Calculated properties

Crystal & Symmetry & Functional & Remark & E$_{mix}$ (ref. NbAu$_5$ and VAu$_5$, both Cmmm) [meV per atom] & Polycrystalline Poisson's ratio ν (Hill average) & Polycrystalline longitudinal sound velocity [km s⁻¹] & Transverse elastic wave velocity in the polycrystal [km s⁻¹] & Debye temperature (elastic) [K] \\
\hline
intermetallic NbVAu$_{10}$ & C2/m & GGA-PBEsol & not the ground state & -1.389 & 0.404 & 3.555 & 1.427 & 187.5 \\